We ran HISS+SOC on zinc gallate spinel and found that its calculated maximum bandgap in the neighbourhood of the Fermi energy is 5.453 eV and its calculated E_LUMO − E_HOMO is 5.453 eV.
When the (001) surface plane of O₄TiV in #11 (17.9 Å film) is calculated with DFT-PBEsol, the electron affinity (EA) is 4.3 eV.
When the (100) surface plane of AuCu₂Zn in #139 (5.6 Å film) is calculated with rMS-RPBEl, the mean density of states in a window of roughly ±0.2 eV centred on E_F is 0.314 states/eV per atom.
We ran r2SCAN+D3(BJ) on P substituting for S (site 4 of 8) in ZrSn3S8 in P3m1 (1 in 24) and found that its total magnetization of the cell is 1 μB and its largest single-site spin moment (m_max) is 0.459 μB.